Relaxed structures from a DFT study of As on Si's site next to P on Si's site in SiC (P63mc)

They can include metastable forms and reference structures, such as a clean host or a free molecule. Learned potentials proposed many of the starting structures, and made any amorphous part.

A periodic cell (AsC80PSi78, charge +2), relaxed in HSE06:
160
Lattice="-6.1455 10.6444 0 7.6819 -2.6611 -10.0561 -12.2911 -5.3222 0" pbc="T T T"
Si 0.005 -0.002 -10.052
Si -4.612 2.66 -10.054
Si -1.536 2.66 -10.053
Si 1.539 2.659 -10.052
Si 0 5.325 -10.052
C -6.149 -5.321 -8.181
C -3.078 -5.322 -8.158
C -7.68 -2.662 -8.163
C -4.615 -2.662 -8.165
C -1.536 -2.659 -8.172
C 1.536 -2.66 -8.171
C 4.609 -2.657 -8.164
C -9.218 0.001 -8.169
C -6.145 0.002 -8.175
C -3.075 0.001 -8.173
C 0.001 0.001 -8.169
C 3.076 0.001 -8.163
C -10.757 2.662 -8.166
C -7.681 2.661 -8.176
C -4.61 2.663 -8.173
C -1.539 2.662 -8.173
C 1.536 2.662 -8.169
C -6.146 5.322 -8.175
C -3.073 5.323 -8.172
C -0.001 5.322 -8.169
Si -4.626 -6.21 -7.584
Si -6.15 -3.556 -7.561
Si -3.071 -3.537 -7.572
Si 4.613 -0.882 -7.56
Si -7.677 4.431 -7.574
Si 0.002 -3.546 -7.547
Si -7.681 -0.885 -7.546
Si -4.612 -0.883 -7.548
Si -1.536 -0.882 -7.546
Si 1.536 -0.887 -7.544
Si -9.217 1.773 -7.549
Si -6.144 1.774 -7.547
Si -3.074 1.775 -7.543
Si -0.001 1.776 -7.542
Si 3.068 1.777 -7.542
Si -4.608 4.436 -7.546
Si -1.538 4.435 -7.542
Si 1.535 4.435 -7.542
Si -3.075 7.098 -7.545
Si -0.004 7.091 -7.545
C -3.072 -3.515 -5.66
C -10.756 -0.886 -5.651
C -7.676 -0.893 -5.652
C -4.617 -0.896 -5.655
C -1.535 -0.883 -5.653
C 1.55 -0.886 -5.651
C -12.296 1.771 -5.652
C -9.224 1.784 -5.653
C -6.146 1.776 -5.654
C -3.078 1.771 -5.652
C -0.003 1.776 -5.652
C -7.671 4.421 -5.662
C -4.613 4.438 -5.654
C -1.541 4.434 -5.652
C -6.144 7.099 -5.652
C -3.067 7.11 -5.652
C -7.626 -6.177 -5.63
C -6.147 -3.611 -5.629
C -9.222 -3.545 -5.65
C -10.835 4.45 -5.641
Si -9.227 -5.305 -5.018
P -6.17 -5.311 -5.019
Si -7.705 -2.658 -5.018
Si -4.618 -2.644 -5.011
Si -1.507 -2.638 -5.019
Si -9.222 -0.006 -5.027
Si -6.147 0.002 -5.026
Si -3.073 0.001 -5.027
Si 0.006 0.007 -5.028
Si -13.821 2.648 -5.017
Si -10.77 2.621 -5.013
Si -7.678 2.634 -5.018
Si -4.607 2.662 -5.026
Si -1.54 2.659 -5.028
Si 1.528 2.664 -5.027
As -9.217 5.336 -5.014
Si -6.122 5.336 -5.019
Si -3.069 5.326 -5.028
Si -0.004 5.312 -5.027
Si -4.603 7.988 -5.025
C -12.292 5.323 -3.209
C -9.22 -5.323 -3.142
C -10.756 -2.661 -3.142
C -7.683 -2.658 -3.142
C -4.61 -2.659 -3.141
C -12.293 -0.001 -3.143
C -9.218 0 -3.143
C -6.145 0.002 -3.144
C -3.074 -0.001 -3.144
C 0 0 -3.143
C -13.829 2.66 -3.142
C -10.755 2.66 -3.142
C -7.682 2.661 -3.142
C -4.61 2.662 -3.143
C -1.539 2.66 -3.143
C -9.219 5.322 -3.105
C -6.146 5.322 -3.141
C -3.074 5.323 -3.144
C -7.682 7.985 -3.141
C -4.61 7.983 -3.142
Si -10.761 -4.432 -2.511
Si -7.703 -4.424 -2.517
Si -12.294 -1.776 -2.515
Si -9.226 -1.772 -2.511
Si -6.15 -1.765 -2.508
Si -3.068 -1.765 -2.506
Si -13.829 0.88 -2.511
Si -10.757 0.875 -2.509
Si -7.681 0.882 -2.509
Si -4.608 0.889 -2.511
Si -1.537 0.887 -2.515
Si -15.368 3.546 -2.51
Si -12.295 3.529 -2.517
Si -9.214 3.519 -2.494
Si -6.14 3.546 -2.507
Si -3.073 3.548 -2.515
Si -10.763 6.231 -2.502
Si -7.654 6.225 -2.493
Si -4.603 6.21 -2.508
Si -6.14 8.875 -2.508
C -10.754 -4.435 -0.62
C -12.291 -1.774 -0.622
C -9.219 -1.775 -0.62
C -6.145 -1.772 -0.623
C -13.828 0.888 -0.622
C -10.756 0.887 -0.621
C -7.681 0.888 -0.622
C -4.608 0.888 -0.621
C -1.536 0.886 -0.623
C -15.365 3.547 -0.624
C -9.217 3.548 -0.619
C -6.144 3.548 -0.619
C -3.074 3.55 -0.623
C -12.291 3.556 -0.634
C -13.821 6.206 -0.635
C -10.761 6.206 -0.63
C -7.683 6.209 -0.617
C -4.609 6.209 -0.618
C -9.218 8.871 -0.619
C -6.145 8.87 -0.619
Si -10.757 -2.662 -0.007
Si -7.68 -2.659 -0.007
Si -12.295 0 -0.005
Si -9.217 0.002 -0.004
Si -6.145 0.003 0
Si -3.074 0.003 -0.001
Si -0.002 -0.001 -0.005
Si -13.83 2.662 -0.005
Si -10.756 2.661 -0.001
Si -4.607 2.661 -0.001
Si -1.54 2.661 -0.019
Si -15.364 5.318 -0.009
Si -3.073 5.322 -0.001
Si -10.756 7.988 0
Si -4.61 7.982 0.001

A periodic cell (AsC80PSi78), relaxed in HSE06:
160
Lattice="-6.1455 10.6444 0 7.6819 -2.6611 -10.0561 -12.2911 -5.3222 0" pbc="T T T"
Si 4.606 -2.658 -10.052
Si -0.019 0.034 -10.051
Si 1.534 7.976 -10.054
Si -3.126 -5.321 -10.049
Si -1.517 2.655 -10.043
As -3.064 5.323 -9.984
Si 0.034 5.31 -10.042
C -6.149 -5.327 -8.171
C -3.082 -5.321 -8.164
C -7.682 -2.664 -8.174
C -4.612 -2.66 -8.176
C -1.541 -2.66 -8.171
C 1.539 -2.687 -8.206
C 4.609 -2.669 -8.168
C -9.21 0.002 -8.174
C -6.142 0.004 -8.175
C -3.071 0.004 -8.171
C 0.004 -0.001 -8.166
C 3.072 -0.009 -8.176
C -10.755 2.659 -8.169
C -7.679 2.668 -8.179
C -4.604 2.666 -8.173
C -1.522 2.651 -8.157
C 1.541 2.659 -8.17
C -6.126 5.332 -8.206
C 0.019 5.315 -8.157
C -3.006 5.284 -8.032
Si 0 -3.549 -7.554
Si -7.68 -0.886 -7.553
Si -4.606 -0.887 -7.55
Si 1.537 -0.903 -7.555
Si -6.145 1.78 -7.551
Si -7.676 4.443 -7.556
Si -4.612 -6.212 -7.537
Si -6.144 -3.551 -7.55
Si -3.079 -3.544 -7.54
Si -1.536 -0.887 -7.543
Si 4.608 -0.892 -7.542
Si -9.215 1.777 -7.544
Si -3.066 1.775 -7.538
Si 0.01 1.765 -7.531
Si 3.071 1.767 -7.55
Si -4.606 4.432 -7.529
Si -1.488 4.408 -7.491
Si 1.552 4.433 -7.536
Si -3.067 7.093 -7.527
Si 0.005 7.089 -7.535
C -7.682 -6.211 -5.65
C -9.224 -3.554 -5.659
C -6.145 -3.549 -5.66
C -7.682 -0.886 -5.664
C -4.608 -0.886 -5.66
C -1.537 -0.887 -5.651
C 1.537 -0.897 -5.659
C -9.217 1.776 -5.652
C -6.148 1.782 -5.661
C -7.681 4.443 -5.661
C -6.148 7.096 -5.657
C -3.085 -3.539 -5.642
C -10.745 -0.889 -5.646
C -12.291 1.77 -5.644
C -3.072 1.776 -5.646
C 0.006 1.768 -5.643
C -10.757 4.435 -5.648
C -4.612 4.434 -5.642
C -1.509 4.419 -5.611
C -3.073 7.096 -5.641
Si -7.687 -2.667 -5.069
Si -6.143 0.009 -5.069
Si -6.145 -5.323 -5.031
Si -10.753 -2.662 -5.023
Si -4.624 -2.651 -5.024
Si -1.539 -2.661 -5.03
Si -12.278 -0.004 -5.01
Si -9.214 0.003 -5.028
Si -3.072 0 -5.031
Si 0.003 -0.006 -5.029
Si 3.071 -0.004 -5.035
Si -13.826 2.66 -5.024
Si -10.754 2.661 -5.025
Si -7.684 2.668 -5.031
Si -4.611 2.66 -5.028
Si -1.527 2.651 -5.011
Si -9.22 5.328 -5.031
Si -6.147 5.325 -5.027
Si -3.063 5.314 -5.028
Si -4.611 7.979 -5.027
C -7.672 -2.652 -3.189
C -6.149 -0.013 -3.188
C -9.22 -5.313 -3.148
C -10.75 -2.658 -3.142
C -4.691 -2.615 -3.105
C -12.288 0.003 -3.13
C -9.221 0.005 -3.142
C -3.071 -0.003 -3.144
C 0.001 -0.004 -3.142
C -13.829 2.662 -3.141
C -10.755 2.665 -3.14
C -7.686 2.662 -3.147
C -4.62 2.653 -3.144
C -1.539 2.651 -3.132
C -12.291 5.322 -3.145
C -9.227 5.339 -3.146
C -6.149 5.324 -3.143
C -3.074 5.316 -3.142
C -7.698 7.984 -3.144
C -4.613 7.984 -3.142
Si -10.757 -4.43 -2.512
Si -7.674 -4.436 -2.525
Si -12.294 -1.776 -2.509
Si -9.216 -1.756 -2.495
Si -3.086 -1.767 -2.508
P -6.278 -1.697 -2.542
Si -13.829 0.885 -2.512
Si -10.756 0.893 -2.507
Si -7.695 0.879 -2.497
Si -4.604 0.877 -2.523
Si -1.535 0.881 -2.509
Si -12.291 3.548 -2.513
Si -6.153 3.547 -2.513
Si -3.078 3.54 -2.512
Si -15.365 3.552 -2.515
Si -9.22 3.558 -2.51
Si -10.769 6.219 -2.51
Si -7.685 6.212 -2.513
Si -4.609 6.208 -2.514
Si -6.151 8.868 -2.509
C -6.61 -1.508 -0.92
C -10.765 -4.434 -0.621
C -12.327 -1.772 -0.621
C -9.317 -1.771 -0.614
C -13.835 0.89 -0.622
C -10.77 0.9 -0.62
C -4.621 0.874 -0.636
C -1.541 0.883 -0.619
C -7.729 0.963 -0.616
C -3.088 3.543 -0.623
C -15.357 3.556 -0.626
C -12.295 3.556 -0.623
C -9.224 3.563 -0.62
C -6.149 3.552 -0.622
C -10.727 6.148 -0.621
C -13.828 6.227 -0.638
C -7.673 6.207 -0.621
C -4.605 6.212 -0.623
C -9.136 8.878 -0.62
C -6.126 8.866 -0.619
Si -7.759 -2.629 -0.051
Si -6.209 0.044 -0.051
Si -12.301 0.003 -0.005
Si -9.238 0.012 -0.004
Si -16.887 2.664 -0.004
Si -13.827 2.665 -0.005
Si -10.756 2.672 -0.001
Si -4.62 2.655 -0.006
Si -1.555 2.659 -0.001
Si -15.367 5.332 -0.008
Si -12.3 5.326 -0.001
Si -6.139 5.323 -0.001
Si -3.076 5.319 -0.004

A periodic cell (AsC80PSi78, charge +2), relaxed in DD-r2SCAN (15.1% exact exchange):
160
Lattice="-6.1389 10.6328 0 7.6736 -2.6582 -10.0475 -12.2777 -5.3164 0" pbc="T T T"
Si 0.005 -0.002 -10.043
Si -4.607 2.657 -10.045
Si -1.535 2.657 -10.044
Si 1.538 2.656 -10.043
Si -3.071 5.321 -10.046
Si 0 5.319 -10.043
Si 3.069 5.315 -10.046
C -6.142 -5.316 -8.174
C -3.075 -5.317 -8.151
C -7.672 -2.66 -8.156
C -4.61 -2.659 -8.159
C -1.534 -2.656 -8.165
C 1.534 -2.657 -8.164
C 4.604 -2.654 -8.157
C -9.208 0.001 -8.161
C -6.138 0.002 -8.168
C -3.072 0 -8.165
C 0.001 0.001 -8.162
C 3.073 0 -8.156
C -10.746 2.659 -8.159
C -7.673 2.658 -8.169
C -4.605 2.66 -8.166
C -1.537 2.659 -8.166
C 1.535 2.659 -8.162
C -6.139 5.316 -8.168
C -3.07 5.318 -8.165
C -0.001 5.317 -8.162
Si -4.621 -6.203 -7.578
Si -6.143 -3.552 -7.555
Si -3.068 -3.534 -7.565
Si 4.608 -0.882 -7.554
Si -7.669 4.426 -7.567
Si 0.001 -3.542 -7.54
Si -7.673 -0.884 -7.539
Si -4.607 -0.882 -7.541
Si -1.534 -0.882 -7.539
Si 1.535 -0.886 -7.537
Si -9.208 1.771 -7.542
Si -6.137 1.772 -7.54
Si -3.071 1.773 -7.536
Si -0.001 1.774 -7.535
Si 3.065 1.774 -7.535
Si -4.603 4.431 -7.539
Si -1.537 4.43 -7.536
Si 1.534 4.43 -7.535
Si -3.072 7.09 -7.538
Si -0.004 7.084 -7.538
C -3.068 -3.511 -5.654
C -7.662 4.416 -5.657
C -7.619 -6.171 -5.625
C -6.141 -3.606 -5.624
C -9.212 -3.542 -5.644
C -10.745 -0.885 -5.645
C -7.668 -0.893 -5.647
C -4.612 -0.895 -5.649
C -1.533 -0.883 -5.648
C 1.549 -0.885 -5.646
C -12.282 1.769 -5.646
C -9.214 1.782 -5.647
C -6.14 1.774 -5.649
C -3.075 1.769 -5.647
C -0.003 1.774 -5.646
C -10.823 4.444 -5.636
C -4.608 4.433 -5.649
C -1.54 4.429 -5.647
C -6.137 7.091 -5.647
C -3.064 7.102 -5.647
Si -9.218 -5.299 -5.013
P -6.164 -5.305 -5.013
Si -7.697 -2.655 -5.013
Si -4.612 -2.641 -5.006
Si -1.505 -2.635 -5.013
Si -9.212 -0.007 -5.022
Si -6.141 0.002 -5.021
Si -3.069 0.001 -5.022
Si 0.006 0.007 -5.023
Si -13.805 2.645 -5.012
Si -10.758 2.617 -5.008
Si -7.67 2.631 -5.013
Si -4.603 2.659 -5.022
Si -1.539 2.656 -5.023
Si 1.526 2.661 -5.022
As -9.207 5.33 -5.009
Si -6.114 5.331 -5.014
Si -3.066 5.32 -5.023
Si -0.004 5.305 -5.022
Si -4.598 7.979 -5.02
C -12.279 5.317 -3.204
C -9.21 -5.317 -3.139
C -10.745 -2.658 -3.14
C -7.675 -2.656 -3.139
C -4.605 -2.656 -3.138
C -12.28 -0.001 -3.14
C -9.208 0 -3.14
C -6.138 0.001 -3.141
C -3.071 -0.001 -3.141
C 0 0 -3.141
C -13.814 2.657 -3.14
C -10.743 2.657 -3.139
C -7.674 2.658 -3.139
C -4.606 2.659 -3.141
C -1.537 2.657 -3.14
C -9.209 5.316 -3.101
C -6.139 5.316 -3.138
C -3.071 5.317 -3.141
C -7.673 7.976 -3.138
C -4.604 7.974 -3.139
Si -10.749 -4.428 -2.509
Si -7.695 -4.419 -2.514
Si -12.281 -1.775 -2.512
Si -9.216 -1.77 -2.508
Si -6.143 -1.763 -2.505
Si -3.064 -1.763 -2.503
Si -13.814 0.879 -2.508
Si -10.746 0.874 -2.506
Si -7.672 0.881 -2.506
Si -4.603 0.888 -2.509
Si -1.535 0.886 -2.513
Si -15.351 3.542 -2.507
Si -12.282 3.524 -2.514
Si -9.205 3.515 -2.491
Si -6.133 3.542 -2.505
Si -3.07 3.544 -2.512
Si -10.751 6.225 -2.499
Si -7.645 6.218 -2.49
Si -4.598 6.204 -2.506
Si -6.133 8.865 -2.506
C -10.742 -4.43 -0.62
C -12.278 -1.772 -0.621
C -9.209 -1.773 -0.619
C -6.138 -1.77 -0.622
C -13.813 0.887 -0.621
C -10.744 0.886 -0.62
C -7.673 0.887 -0.621
C -4.603 0.887 -0.62
C -1.535 0.885 -0.623
C -15.348 3.543 -0.623
C -9.207 3.544 -0.618
C -6.138 3.544 -0.618
C -3.07 3.546 -0.623
C -12.277 3.552 -0.633
C -13.806 6.199 -0.634
C -10.749 6.2 -0.629
C -7.674 6.202 -0.616
C -4.604 6.202 -0.618
C -9.208 8.861 -0.618
C -6.139 8.86 -0.618
Si -10.745 -2.659 -0.008
Si -7.672 -2.656 -0.006
Si -12.282 0 -0.005
Si -9.207 0.002 -0.003
Si -6.138 0.003 0
Si -3.07 0.003 0
Si -0.002 -0.001 -0.005
Si -13.815 2.659 -0.004
Si -10.745 2.658 0
Si -4.603 2.658 0
Si -1.538 2.658 -0.018
Si -15.347 5.313 -0.008
Si -3.07 5.316 0

A periodic cell (AsC80PSi78), relaxed in DD-r2SCAN (15.1% exact exchange):
160
Lattice="-6.1389 10.6328 0 7.6736 -2.6582 -10.0475 -12.2777 -5.3164 0" pbc="T T T"
Si -3.121 -5.315 -10.041
Si 4.601 -2.654 -10.044
Si -0.018 0.033 -10.043
Si -1.514 2.651 -10.034
As -3.053 5.315 -9.973
Si 0.036 5.304 -10.034
Si 1.533 7.969 -10.046
C -6.142 -5.32 -8.164
C -3.078 -5.315 -8.158
C -7.673 -2.661 -8.168
C -4.607 -2.656 -8.169
C -1.539 -2.656 -8.165
C 1.538 -2.684 -8.199
C 4.605 -2.665 -8.162
C -9.199 0.003 -8.168
C -6.135 0.004 -8.169
C -3.068 0.004 -8.165
C 0.004 -0.001 -8.159
C 3.069 -0.009 -8.17
C -1.519 2.649 -8.15
C -10.743 2.657 -8.162
C -7.671 2.665 -8.172
C -4.599 2.664 -8.166
C 1.54 2.657 -8.163
C -6.12 5.327 -8.199
C 0.02 5.31 -8.15
C -3.002 5.278 -8.023
Si -7.668 4.439 -7.55
Si -4.607 -6.205 -7.531
Si -6.137 -3.546 -7.543
Si -3.076 -3.54 -7.534
Si 0 -3.545 -7.548
Si -7.671 -0.885 -7.546
Si -4.601 -0.885 -7.544
Si -1.534 -0.885 -7.536
Si 1.535 -0.901 -7.549
Si 4.603 -0.89 -7.535
Si -9.205 1.775 -7.538
Si -6.138 1.779 -7.544
Si -3.063 1.774 -7.532
Si 0.01 1.763 -7.525
Si 3.069 1.766 -7.543
Si -4.601 4.428 -7.523
Si -1.486 4.403 -7.485
Si 1.551 4.429 -7.529
Si -3.063 7.086 -7.52
Si 0.005 7.082 -7.529
C -9.213 -3.549 -5.654
C -6.139 -3.545 -5.655
C -7.673 -0.885 -5.659
C -4.603 -0.884 -5.655
C 1.535 -0.895 -5.655
C -6.141 1.781 -5.656
C -7.673 4.439 -5.656
C -6.141 7.089 -5.653
C -7.674 -6.204 -5.646
C -3.081 -3.535 -5.638
C -10.733 -0.887 -5.641
C -1.535 -0.886 -5.646
C -12.277 1.769 -5.639
C -9.207 1.775 -5.648
C -3.068 1.774 -5.641
C 0.006 1.766 -5.638
C -10.745 4.431 -5.643
C -4.607 4.43 -5.638
C -1.507 4.414 -5.606
C -3.069 7.089 -5.636
Si -7.678 -2.663 -5.064
Si -6.136 0.009 -5.064
Si -6.139 -5.316 -5.027
Si -10.741 -2.658 -5.02
Si -1.537 -2.658 -5.026
Si -4.619 -2.648 -5.02
Si -12.264 -0.003 -5.006
Si -9.204 0.003 -5.024
Si -3.068 0 -5.027
Si 0.003 -0.006 -5.025
Si 3.068 -0.003 -5.03
Si -1.526 2.648 -5.007
Si -13.811 2.657 -5.02
Si -10.742 2.659 -5.021
Si -7.676 2.666 -5.028
Si -4.606 2.658 -5.024
Si -9.21 5.323 -5.027
Si -6.14 5.32 -5.023
Si -3.059 5.309 -5.023
Si -4.606 7.971 -5.023
C -7.667 -2.649 -3.186
C -6.144 -0.01 -3.185
C -9.209 -5.307 -3.146
C -10.741 -2.655 -3.14
C -4.682 -2.613 -3.104
C -12.275 0.003 -3.128
C -9.212 0.006 -3.14
C -3.068 -0.003 -3.141
C 0.001 -0.003 -3.14
C -1.538 2.649 -3.13
C -13.814 2.66 -3.138
C -10.743 2.663 -3.138
C -7.678 2.662 -3.146
C -4.614 2.651 -3.142
C -12.277 5.317 -3.142
C -9.216 5.333 -3.144
C -6.142 5.319 -3.141
C -3.071 5.311 -3.139
C -7.688 7.976 -3.142
C -4.607 7.975 -3.14
Si -10.746 -4.425 -2.51
Si -7.666 -4.43 -2.523
Si -12.281 -1.773 -2.507
Si -9.21 -1.753 -2.495
Si -3.082 -1.765 -2.506
P -6.276 -1.692 -2.536
Si -13.814 0.885 -2.509
Si -10.745 0.893 -2.505
Si -7.689 0.883 -2.496
Si -4.599 0.877 -2.52
Si -1.533 0.88 -2.507
Si -15.347 3.549 -2.513
Si -12.278 3.546 -2.51
Si -6.146 3.545 -2.512
Si -3.074 3.537 -2.51
Si -9.21 3.555 -2.508
Si -10.756 6.213 -2.508
Si -7.676 6.206 -2.511
Si -4.604 6.202 -2.512
Si -6.143 8.859 -2.507
C -6.6 -1.508 -0.917
C -10.753 -4.428 -0.621
C -12.313 -1.769 -0.621
C -9.307 -1.768 -0.615
C -13.82 0.89 -0.622
C -10.759 0.9 -0.62
C -4.616 0.873 -0.636
C -1.539 0.883 -0.619
C -7.721 0.962 -0.617
C -6.141 3.549 -0.622
C -3.084 3.54 -0.623
C -15.34 3.553 -0.626
C -12.281 3.553 -0.623
C -9.213 3.559 -0.62
C -10.714 6.139 -0.621
C -13.813 6.221 -0.638
C -7.664 6.2 -0.62
C -4.6 6.205 -0.623
C -9.121 8.869 -0.62
C -6.118 8.857 -0.619
Si -7.75 -2.625 -0.052
Si -6.203 0.044 -0.052
Si -12.288 0.004 -0.004
Si -9.229 0.013 -0.004
Si -16.868 2.661 -0.003
Si -13.812 2.662 -0.005
Si -10.744 2.67 -0.001
Si -4.615 2.652 -0.006
Si -1.552 2.657 -0.001
Si -15.35 5.326 -0.008
Si -12.287 5.321 0
Si -6.131 5.317 -0.001
Si -3.073 5.314 -0.004

A periodic cell (AsC80PSi78, charge +2), relaxed in r2SCAN:
160
Lattice="-6.1557 10.662 0 7.6947 -2.6655 -10.0772 -12.3115 -5.331 0" pbc="T T T"
Si 0.005 -0.002 -10.073
Si -4.62 2.664 -10.075
Si -1.539 2.664 -10.073
Si 1.542 2.663 -10.072
Si -3.079 5.336 -10.076
Si 0 5.334 -10.072
Si 3.077 5.33 -10.075
C -6.159 -5.33 -8.199
C -3.083 -5.331 -8.176
C -7.693 -2.667 -8.181
C -4.622 -2.666 -8.183
C -1.538 -2.663 -8.19
C 1.538 -2.665 -8.188
C 4.617 -2.661 -8.181
C -9.233 0.001 -8.186
C -6.155 0.002 -8.192
C -3.081 0 -8.189
C 0.001 0.001 -8.186
C 3.081 0.001 -8.181
C -10.775 2.666 -8.184
C -7.694 2.665 -8.193
C -4.618 2.667 -8.191
C -1.542 2.666 -8.19
C 1.539 2.667 -8.186
C -6.156 5.331 -8.192
C -3.079 5.332 -8.189
C -0.001 5.331 -8.186
Si -4.634 -6.22 -7.602
Si -6.16 -3.562 -7.577
Si 0.001 -3.552 -7.563
Si -3.077 -3.544 -7.588
Si -7.694 -0.887 -7.561
Si -4.62 -0.885 -7.563
Si -1.538 -0.884 -7.562
Si 1.539 -0.889 -7.559
Si 4.621 -0.884 -7.577
Si -9.233 1.776 -7.564
Si -6.154 1.777 -7.563
Si -3.079 1.778 -7.558
Si -0.002 1.778 -7.558
Si 3.074 1.779 -7.558
Si -7.69 4.438 -7.59
Si -4.616 4.443 -7.562
Si -1.541 4.442 -7.558
Si 1.538 4.443 -7.557
Si -3.08 7.11 -7.56
Si -0.004 7.103 -7.56
C -9.237 -3.551 -5.661
C -3.076 -3.517 -5.673
C -10.774 -0.888 -5.662
C -7.689 -0.895 -5.664
C -4.625 -0.897 -5.666
C -1.537 -0.885 -5.665
C 1.553 -0.888 -5.663
C -12.316 1.773 -5.663
C -9.239 1.787 -5.664
C -6.157 1.778 -5.666
C -3.084 1.774 -5.664
C -0.003 1.779 -5.663
C -7.68 4.426 -5.675
C -4.62 4.445 -5.665
C -1.544 4.441 -5.664
C -10.855 4.453 -5.655
C -6.154 7.111 -5.663
C -3.072 7.121 -5.664
C -7.641 -6.189 -5.642
C -6.158 -3.614 -5.641
Si -9.243 -5.313 -5.027
P -6.182 -5.319 -5.028
Si -7.718 -2.662 -5.027
Si -4.625 -2.648 -5.02
Si -1.509 -2.642 -5.028
Si -9.238 -0.007 -5.036
Si -6.158 0.002 -5.035
Si -3.078 0.001 -5.036
Si 0.006 0.007 -5.037
Si -10.788 2.623 -5.022
Si -7.691 2.637 -5.028
Si -13.843 2.652 -5.026
Si -4.615 2.666 -5.036
Si -1.543 2.664 -5.038
Si 1.531 2.669 -5.037
As -9.231 5.345 -5.023
Si -6.13 5.346 -5.028
Si -3.074 5.335 -5.037
Si -0.005 5.32 -5.036
Si -4.61 8.001 -5.034
C -3.08 -0.001 -3.15
C -4.618 2.666 -3.15
C -12.313 5.332 -3.212
C -3.079 5.332 -3.15
C -9.236 -5.332 -3.149
C -10.775 -2.666 -3.149
C -7.696 -2.663 -3.148
C -4.617 -2.663 -3.147
C -12.314 -0.001 -3.149
C -9.234 0 -3.149
C -6.155 0.001 -3.15
C 0 0 -3.15
C -13.852 2.664 -3.149
C -10.773 2.664 -3.148
C -7.695 2.665 -3.148
C -1.542 2.665 -3.15
C -9.234 5.331 -3.106
C -6.156 5.331 -3.147
C -7.694 7.998 -3.147
C -4.617 7.996 -3.148
Si -10.779 -4.44 -2.516
Si -7.717 -4.431 -2.521
Si -12.314 -1.78 -2.52
Si -9.241 -1.775 -2.515
Si -6.16 -1.768 -2.513
Si -3.072 -1.768 -2.511
Si -13.852 0.881 -2.516
Si -10.775 0.876 -2.513
Si -7.693 0.883 -2.513
Si -4.615 0.89 -2.516
Si -1.539 0.889 -2.52
Si -12.316 3.533 -2.521
Si -9.23 3.524 -2.498
Si -15.393 3.552 -2.515
Si -6.15 3.552 -2.512
Si -3.079 3.554 -2.52
Si -10.781 6.242 -2.506
Si -7.665 6.236 -2.497
Si -4.61 6.221 -2.513
Si -6.15 8.89 -2.513
C -10.772 -4.443 -0.622
C -12.311 -1.777 -0.623
C -9.235 -1.778 -0.621
C -6.155 -1.775 -0.624
C -13.851 0.889 -0.623
C -10.774 0.889 -0.622
C -7.694 0.889 -0.623
C -4.616 0.889 -0.622
C -1.539 0.887 -0.625
C -15.39 3.553 -0.625
C -12.311 3.561 -0.635
C -9.232 3.553 -0.62
C -6.154 3.554 -0.62
C -3.079 3.556 -0.625
C -13.844 6.216 -0.635
C -10.778 6.217 -0.631
C -7.695 6.22 -0.618
C -4.616 6.219 -0.62
C -9.234 8.886 -0.62
C -6.155 8.885 -0.62
Si -10.775 -2.666 -0.007
Si -7.693 -2.664 -0.006
Si -12.315 0 -0.005
Si -9.232 0.002 -0.003
Si -6.155 0.003 0.001
Si -3.079 0.003 0
Si -0.002 -0.001 -0.005
Si -13.853 2.666 -0.004
Si -10.774 2.665 0
Si -4.615 2.665 0
Si -1.542 2.666 -0.018
Si -15.39 5.327 -0.008
Si -3.078 5.33 0
